LC-ωPBE-D3(BJ)/SMD//B3LYP-D4 gives the aqueous cleavage of the Ta-O bond of TaO(OH)2-OTaO(OH)2 (a cluster model of Ta2O5) by F⁻ (6 further explicit waters, etchant at 1 mol/L, a path on which the metal first binds the new group) (remark: this method missed its lab check; includes the metal's uptake of water; the metal may hold too few waters; forms with a further bridge, which can be much lower, were left out) a Gibbs free energy of the reactant complex relative to the separated reactants at 25 °C of -107.6 kJ mol⁻¹, a Gibbs free energy of the first transition state (Ta-F bond formation) relative to the separated reactants at 25 °C of -87.7 kJ mol⁻¹, a G(first intermediate) − G(separated reactants) at 25 °C (intermediate with the bond intact and a new non-water group on the metal) of -139.3 kJ mol⁻¹, a Gibbs free energy of the second transition state (H transfer) relative to the separated reactants at 25 °C of -104.4 kJ mol⁻¹, a Gibbs energy of the 2nd intermediate with respect to the infinitely separated reactants at 25 °C (bond retained, new group other than water coordinated to the metal) of -121.5 kJ mol⁻¹ and a TS3 free energy vs. free reactants (Ta-O bond rupture, 25 °C) of -83.3 kJ mol⁻¹.
ωB97M-V/C-PCM//B3LYP-D4 gives the oxidative attack of H2O2 on the In–As bond of the In(OH)2(H2O)–AsH2 cluster model of InAs in water (1 M etchant, +6 explicit H2O, multi-step oxidation) (remark: this method missed its lab check; includes the metal's uptake of water; the metal may hold too few waters) a Gibbs free energy of the reactant complex relative to the separated reactants at 25 °C of -38.2 kJ mol⁻¹, a Gibbs free energy of the first transition state (In-O bond formation and 2 H transfers) relative to the separated reactants at 25 °C of -5.3 kJ mol⁻¹, a Gibbs free energy change from the separated reactants to the bond-intact intermediate bearing a new non-water ligand on the metal center at 25 °C of -28.0 kJ mol⁻¹ and a ΔG of the product complex vs. separated reactants (25 °C) of -291.4 kJ mol⁻¹.
PBE0-D3(BJ)/SMD//B3LYP-D4 gives the aqueous oxidation of the Si-Si bond of Si(OH)3-Si(OH)3 (a cluster model of silicon) by peracetic acid (1 M etchant, +3 explicit H2O, multi-step oxidation) (remark: this method missed its lab check) a Gibbs free energy of the reactant complex relative to the separated reactants at 25 °C of 5.2 kJ mol⁻¹, a Gibbs free energy of the first transition state (Si-O bond formation) relative to the separated reactants at 25 °C of 81.9 kJ mol⁻¹, a G_rel of the intermediate (adduct, 25 °C, separated reactants as reference) of 62.4 kJ mol⁻¹, a free energy of the second transition state (Si–O bond forming, Si–Si and O–O bonds breaking, hydrogen transfer) with respect to the isolated reactants at 25 °C of 67.8 kJ mol⁻¹ and a ΔG of the product complex vs. separated reactants (25 °C) of -573.4 kJ mol⁻¹.
LC-ωPBE-D3(BJ)/SMD//B3LYP-D4 predicts that the splitting of the Si–O linkage of Si(NHSiH3)(OSiH3)(OH)-OSiH3 (a molecular model of silicon oxynitride) by a molecule of HF in aqueous media (3 additional explicit H₂O, etchant at 1 mol L⁻¹, associative reaction path) (remark: this method missed its lab check) has a Gibbs free energy of the reactant complex relative to the separated reactants at 25 °C of 20.1 kJ mol⁻¹.
ωB97M-V/SMD//B3LYP-D4 gives Si-Si cleavage by HF2⁻(aq) in SiGe modeled as the SiF3-Si(SiH3)2GeH3 cluster (3 additional explicit H₂O, etchant at 1 mol L⁻¹, associative reaction path) (remark: this method missed its lab check) a Gibbs free energy of the reactant complex relative to the separated reactants at 25 °C of 16.5 kJ mol⁻¹, a ΔG(INT1, adduct) at 25 °C relative to separated reactants of -15.9 kJ mol⁻¹, a ΔG_TS2 (Si-F bond forming + H transfer, T = 25 °C, relative to the free reactants) of 2.4 kJ mol⁻¹, a ΔG of the second intermediate vs. separated reactants (adduct, 25 °C) of -14.7 kJ mol⁻¹, a Gibbs free energy of TS3 relative to separated reactants (Si–Si cleavage, 25 °C) of 12.1 kJ mol⁻¹ and a relative free energy ΔG of the bond-cleaved intermediate Int3 bearing a new group on the centre at 25 °C (separated reactants taken as zero) of -7.6 kJ mol⁻¹.
LC-ωPBE-D3(BJ)/SMD//B3LYP-D4 predicts that SiF3-CH2SiH3 Si-C bond oxidation by peracetic acid (PAA) in water, cluster model of SiC or SiCO (1 M etchant, +3 explicit H2O, multi-step oxidation) (remark: this method missed its lab check) has a Gibbs free energy of the reactant complex relative to the separated reactants at 25 °C of 24.5 kJ mol⁻¹, a Gibbs energy of the first transition state relative to the separated reactants (2 Si-O bonds form and H transfer, 25 °C) of 80.0 kJ/mol, a G_rel of the intermediate (adduct, 25 °C, separated reactants as reference) of 42.7 kJ mol⁻¹, a Gibbs energy of the second transition state relative to the separated reactants (C-O forms, Si-C breaks and O-O breaks, 25 °C) of 147.3 kJ/mol and a ΔG of the product complex vs. separated reactants (25 °C) of -286.3 kJ mol⁻¹.
ωB97M-V/SMD//B3LYP-D4 predicts that the aqueous Ti(OH)3-OTi(OH)3 + F⁻ reaction (Ti–O cleavage, TiO2 cluster model) (no further explicit waters, etchant at 1 mol/L, a path on which the metal first binds the new group) (remark: this method missed its lab check; includes the metal's uptake of water; the metal may hold too few waters; with so few waters the separated reactants lie too high, so the etchant seems too reactive; forms with a further bridge, which can be much lower, were left out) has a Gibbs free energy of the reactant complex relative to the separated reactants at 25 °C of -67.6 kJ mol⁻¹, a Gibbs free energy of the first transition state (Ti-F bond formation) relative to the separated reactants at 25 °C of -51.0 kJ mol⁻¹, a Gibbs free energy change from the separated reactants to the bond-intact intermediate bearing a new non-water ligand on the metal center at 25 °C of -89.4 kJ mol⁻¹, a G(TS2) − G(separated reactants) for the Ti–O bond-breaking step at 25 °C of -44.4 kJ mol⁻¹ and a ΔG of the product complex vs. separated reactants (25 °C) of -63.7 kJ mol⁻¹.
PBE0-D3(BJ)/SMD//B3LYP-D4 predicts that the aqueous SiH2(GeH3)-GeH3 + HF reaction (Si–Ge cleavage, SiGe cluster model) (2 additional explicit H₂O, etchant at 1 mol L⁻¹, associative reaction path) (remark: this method missed its lab check) has a Gibbs free energy of the reactant complex relative to the separated reactants at 25 °C of 27.1 kJ mol⁻¹, a Gibbs free energy of the first transition state (Si-F bond formation and 2 H transfers) relative to the separated reactants at 25 °C of 107.5 kJ mol⁻¹, a G_rel of the intermediate (adduct, 25 °C, separated reactants as reference) of 97.9 kJ mol⁻¹, a ΔG(TS2, Si–Ge cleavage + H transfer) vs. separated reactants at 25 °C of 107.2 kJ mol⁻¹ and a ΔG of the product complex vs. separated reactants (25 °C) of -14.3 kJ mol⁻¹.
r²SCAN-D4/SMD//B3LYP-D4 gives the aqueous cleavage of the Si-H bond of Si(SiH3)3-H (a cluster model of silicon) by HF2⁻ (6 further explicit waters, etchant at 1 mol/L, associative path) (remark: this method missed its lab check) a Gibbs free energy of the reactant complex relative to the separated reactants at 25 °C of 28.5 kJ mol⁻¹, a Gibbs free energy of the first transition state (Si-F bond formation) relative to the separated reactants at 25 °C of 84.7 kJ mol⁻¹, a G_rel of the intermediate (adduct, 25 °C, separated reactants as reference) of 71.0 kJ mol⁻¹, a G_TS2 − ΣG(isolated reactants) at 25 °C (cleavage of the Si–H bond accompanied by 2 H transfers) of 94.6 kJ mol⁻¹ and a ΔG of the product complex vs. separated reactants (25 °C) of -16.3 kJ mol⁻¹.
PBE0-D3(BJ)/SMD//B3LYP-D4 predicts that Zr–O bond cleavage in Zr(OH)F2-OZr(OH)3 (a cluster model of ZrO2) by HF2⁻ in aqueous solution (pathway with the entering group first bound to the metal, at 1 M etchant with 3 more explicit waters) (remark: this method missed its lab check; includes the metal's uptake of water; the metal may hold too few waters; forms with a further bridge, which can be much lower, were left out) has a Gibbs free energy of the reactant complex relative to the separated reactants at 25 °C of -60.2 kJ mol⁻¹, a ΔG at 25 °C from the separated reactants to the first transition state (Zr–F bond formation with hydrogen transfer) of -43.4 kJ mol⁻¹, a G(first intermediate) − G(separated reactants) at 25 °C (intermediate with the bond intact and a new non-water group on the metal) of -105.2 kJ mol⁻¹, a Gibbs energy of the second transition state relative to the separated reactants (Zr-F forms, Zr-O breaks and H transfer, 25 °C) of -72.1 kJ/mol, a Gibbs energy of the 2nd intermediate with respect to the infinitely separated reactants at 25 °C (bond retained, new group other than water coordinated to the metal) of -131.7 kJ mol⁻¹ and a TS3 free energy vs. free reactants (Zr-O bond rupture, 25 °C) of -85.4 kJ mol⁻¹.
r²SCAN-D4/SMD//B3LYP-D4 predicts that the aqueous cleavage of the Ge-Si bond of GeH3-SiH3 (a cluster model of SiGe) by acid hydrolysis with H3O⁺ (3 further explicit waters, etchant at 1 mol/L, direct path with no adduct) (remark: this method missed its lab check) has a Gibbs free energy of the reactant complex relative to the separated reactants at 25 °C of 33.1 kJ mol⁻¹, a ΔG‡ relative to separated reactants (Ge–O forming, Ge–Si breaking, 2 H transfers, 25 °C) of 187.7 kJ mol⁻¹ and a ΔG of the product complex vs. separated reactants (25 °C) of 31.9 kJ mol⁻¹.
r²SCAN-D4/SMD//B3LYP-D4 gives the aqueous Ge(OGeH3)2(OH)-OGeH3 + HCl reaction (Ge–O cleavage, GeO2 cluster model) (1 M pre-complexed etchant, +3 explicit H2O, associative route) (remark: this method missed its lab check) a Gibbs free energy of the reactant complex relative to the separated reactants at 25 °C of 3.3 kJ mol⁻¹, a ΔG at 25 °C from the separated reactants to the first transition state (Ge–Cl bond formation with hydrogen transfer) of 18.0 kJ mol⁻¹, a ΔG(INT1, adduct) at 25 °C relative to separated reactants of 18.2 kJ mol⁻¹, a ΔG of the second intermediate vs. separated reactants (adduct, 25 °C) of 18.7 kJ mol⁻¹, a G(TS2) − G(separated reactants) for the Ge–O bond-breaking step at 25 °C of 31.7 kJ mol⁻¹ and a ΔG of the product complex vs. separated reactants (25 °C) of 16.6 kJ mol⁻¹.
LC-ωPBE-D3(BJ)/SMD//B3LYP-D4 gives the aqueous oxidation of the Zn-S bond of Zn(OH)(H2O)2-SH (a cluster model of ZnS) by H2O2 (3 further explicit waters, etchant at 1 mol/L, multistep oxidation) (remark: this method missed its lab check; includes the metal's uptake of water; the metal may hold too few waters) a Gibbs free energy of the reactant complex relative to the separated reactants at 25 °C of -1.1 kJ mol⁻¹, a ΔG at 25 °C from the separated reactants to the first transition state (Zn–O bond formation with hydrogen transfer) of 30.0 kJ mol⁻¹, a Gibbs free energy change from the separated reactants to the bond-intact intermediate bearing a new non-water ligand on the metal center at 25 °C of 3.2 kJ mol⁻¹, a Gibbs energy of the second transition state relative to the separated reactants (Zn-O forms, S-O forms, Zn-S breaks, O-O breaks and H transfer, 25 °C) of 150.8 kJ/mol and a ΔG of the product complex vs. separated reactants (25 °C) of -162.1 kJ mol⁻¹.
ωB97M-V/C-PCM//B3LYP-D4 predicts that NH3-assisted hydrolysis of the Si–Ge bond in the SiGe cluster model SiH3-GeH3 in aqueous solution (3 more waters included explicitly, 1 mol dm⁻³ etchant, proceeds directly with no adduct) (remark: this method missed its lab check) has a Gibbs free energy of the reactant complex relative to the separated reactants at 25 °C of 40.4 kJ mol⁻¹, a ΔG_TS1 vs. isolated reactants (Si-O forms, Si-Ge breaks, H transfer, 25 °C) of 72.3 kJ mol⁻¹, a relative free energy of the post-cleavage intermediate carrying a new group on its center (25 °C, sum of isolated reactants set to zero) of 47.3 kJ mol⁻¹, a Gibbs free energy of the second transition state (H transfer) relative to the separated reactants at 25 °C of 51.2 kJ mol⁻¹ and a ΔG of the product complex vs. separated reactants (25 °C) of -26.5 kJ mol⁻¹.
LC-ωPBE-D3(BJ)/SMD//B3LYP-D4 gives SiHF2-SiH3 + CH3CO3H + HF in water, oxidation at the Si-Si bond (cluster model of silicon) (3 additional explicit water molecules, 1 M preassociated etchant, stepwise oxidation) (remark: this method missed its lab check) a Gibbs free energy of the reactant complex relative to the separated reactants at 25 °C of 19.2 kJ mol⁻¹, a Gibbs free energy of the first transition state (Si-O bond formation and 3 H transfers) relative to the separated reactants at 25 °C of 30.7 kJ mol⁻¹, a G_rel of the intermediate (adduct, 25 °C, separated reactants as reference) of 31.2 kJ mol⁻¹, a free energy of the second transition state (Si–O bond forming, Si–Si and O–O bonds breaking, hydrogen transfer) with respect to the isolated reactants at 25 °C of 70.9 kJ mol⁻¹ and a ΔG of the product complex vs. separated reactants (25 °C) of -537.6 kJ mol⁻¹.
LC-ωPBE-D3(BJ)/SMD//B3LYP-D4 gives water-induced In–N bond scission in aqueous In(OH)F(H2O)-NHIn(OH)2(H2O) (a molecular model of InN) (hydrolysis pathway, in pure water, 3 extra water molecules treated explicitly) (remark: this method missed its lab check; includes the metal's uptake of water; the metal may hold too few waters; forms with a further bridge, which can be much lower, were left out) a Gibbs free energy of the reactant complex relative to the separated reactants at 25 °C of -33.6 kJ mol⁻¹ and a G_rel(TS) referenced to separated reactants, In-N bond cleavage plus H transfer, 25 °C of 30.3 kJ mol⁻¹.
ωB97M-V/C-PCM//B3LYP-D4 gives the aqueous oxidation of the Si-As bond of SiH2(OH)-AsH2 (a cluster model of arsenic-doped silicon) by peracetic acid with HF (3 additional explicit water molecules, 1 M preassociated etchant, stepwise oxidation) (remark: this method missed its lab check) a Gibbs free energy of the reactant complex relative to the separated reactants at 25 °C of 23.1 kJ mol⁻¹, a ΔG at 25 °C from the separated reactants to the first transition state (Si–O bond formation with hydrogen transfer) of 66.9 kJ mol⁻¹, a G_rel of the intermediate (adduct, 25 °C, separated reactants as reference) of 63.1 kJ mol⁻¹, a Gibbs free energy of TS2 relative to the free reactants at 25 °C (As–O forms, Si–As breaks, O–O breaks and 2 H transfers) of 87.2 kJ mol⁻¹ and a ΔG of the product complex vs. separated reactants (25 °C) of -380.5 kJ mol⁻¹.
ωB97M-V/C-PCM//B3LYP-D4 gives the aqueous In(OH)F(H2O)-NHIn(OH)2(H2O) + H3PO4 reaction (In–N cleavage, InN cluster model) (pathway with the entering group first bound to the metal, at 1 M etchant with 3 more explicit waters) (remark: this method missed its lab check; includes the metal's uptake of water; the metal may hold too few waters; forms with a further bridge, which can be much lower, were left out) a Gibbs free energy of the reactant complex relative to the separated reactants at 25 °C of -90.5 kJ mol⁻¹, a Gibbs free energy of the first transition state (In-O bond formation) relative to the separated reactants at 25 °C of -78.5 kJ mol⁻¹, a Gibbs free energy change from the separated reactants to the bond-intact intermediate bearing a new non-water ligand on the metal center at 25 °C of -115.9 kJ mol⁻¹, a ΔG(TS2, In–N cleavage + H transfer) vs. separated reactants at 25 °C of -50.1 kJ mol⁻¹ and a ΔG of the product complex vs. separated reactants (25 °C) of -136.0 kJ mol⁻¹.
ωB97M-V/SMD//B3LYP-D4 gives the aqueous-phase scission of the Si-O linkage by HF2⁻ in the Si(CH3)(OH)2-OSi(OH)3 cluster representing an organosilicate low-κ dielectric (3 additional explicit H₂O, etchant at 1 mol L⁻¹, associative reaction path) (remark: this method missed its lab check) a Gibbs free energy of the reactant complex relative to the separated reactants at 25 °C of -2.8 kJ mol⁻¹.
r²SCAN-D4/SMD//B3LYP-D4 gives the aqueous cleavage of the Ge-Ge bond of Ge(OH)-Ge at a corner of a ten-atom cage cut from germanium and capped with H, as on a (111) face (a cluster model of germanium) by HF (3 additional explicit H₂O, etchant at 1 mol L⁻¹, associative reaction path) (remark: this method missed its lab check) a Gibbs free energy of the reactant complex relative to the separated reactants at 25 °C of 11.9 kJ mol⁻¹, a Gibbs free energy of the first transition state (Ge-F bond formation) relative to the separated reactants at 25 °C of 101.8 kJ mol⁻¹, a ΔG(INT1, adduct) at 25 °C relative to separated reactants of 85.1 kJ mol⁻¹, a Gibbs energy of the 2nd intermediate with respect to the infinitely separated reactants at 25 °C (bond ruptured, new group attached to the centre) of 122.7 kJ mol⁻¹, a ΔG(separated reactants → H-transfer TS3) at 25 °C of 118.9 kJ mol⁻¹ and a ΔG of the product complex vs. separated reactants (25 °C) of 17.7 kJ mol⁻¹.
ωB97M-V/SMD//B3LYP-D4 predicts that Si–Cl cleavage through HF-assisted water attack on Si(OH)3-Cl in aqueous solution (3 more waters included explicitly, 1 mol dm⁻³ etchant, proceeds directly with no adduct) (remark: this method missed its lab check) has a Gibbs free energy of the reactant complex relative to the separated reactants at 25 °C of 20.1 kJ mol⁻¹.
PBE0-D3(BJ)/SMD//B3LYP-D4 predicts that the aqueous cleavage of the Si-C bond of SiF3-C6H5 (a cluster model of a low-k film, as made or after a plasma) by HF2⁻ (3 further explicit waters, etchant at 1 mol/L, associative path) (remark: this method missed its lab check) has a Gibbs free energy of the reactant complex relative to the separated reactants at 25 °C of 29.8 kJ mol⁻¹, a ΔG(INT1, adduct) at 25 °C relative to separated reactants of -5.7 kJ mol⁻¹, a ΔG_TS2 (Si-F bond forming + H transfer, T = 25 °C, relative to the free reactants) of 25.2 kJ mol⁻¹, a ΔG of the second intermediate vs. separated reactants (adduct, 25 °C) of 13.9 kJ mol⁻¹, a Gibbs free energy of TS3 relative to separated reactants, Si-C cleavage with H transfer, at 25 °C of 82.4 kJ mol⁻¹ and a ΔG of the product complex vs. separated reactants (25 °C) of -98.9 kJ mol⁻¹.
r²SCAN-D4/SMD//B3LYP-D4 gives the aqueous cleavage of the Si-O bond of Si(OH)F2-OSiH3 (a cluster model of SiO2) by acid hydrolysis with H3O⁺ (4 further explicit waters, etchant at 1 mol/L, associative path) (remark: this method missed its lab check; probably too high, as the hydronium must stay beside the bond) a Gibbs free energy of the reactant complex relative to the separated reactants at 25 °C of 18.0 kJ mol⁻¹, a Gibbs free energy of the first transition state (Si-O bond formation) relative to the separated reactants at 25 °C of 47.6 kJ mol⁻¹, a ΔG(INT1, adduct) at 25 °C relative to separated reactants of 34.1 kJ mol⁻¹, a ΔG of the second intermediate vs. separated reactants (adduct, 25 °C) of 40.8 kJ mol⁻¹, a Gibbs free energy change for forming the third intermediate (adduct) from the isolated reactants at 25 °C of 49.6 kJ mol⁻¹ and a relative Gibbs energy of TS4 (Si-O bond breaking, 25 °C, separated reactants set to zero) of 57.8 kJ mol⁻¹.
ωB97M-V/C-PCM//B3LYP-D4 gives silicon–oxygen bond rupture by the combined action of HF and H3PO4 in water for the Si(CH3)2(OH)–OSiH3 cluster representing a low-k organosilicate (1 M pre-complexed etchant, +3 explicit H2O, associative route) (remark: this method missed its lab check) a Gibbs free energy of the reactant complex relative to the separated reactants at 25 °C of 17.8 kJ mol⁻¹, a Gibbs free energy of the first transition state (Si-F bond formation and 2 H transfers) relative to the separated reactants at 25 °C of 83.0 kJ mol⁻¹, a G_rel of the intermediate (adduct, 25 °C, separated reactants as reference) of 52.8 kJ mol⁻¹, a free energy of the second transition state (Si–O bond breaking and 2 hydrogen transfers) with respect to the isolated reactants at 25 °C of 70.4 kJ mol⁻¹ and a ΔG of the product complex vs. separated reactants (25 °C) of 11.3 kJ mol⁻¹.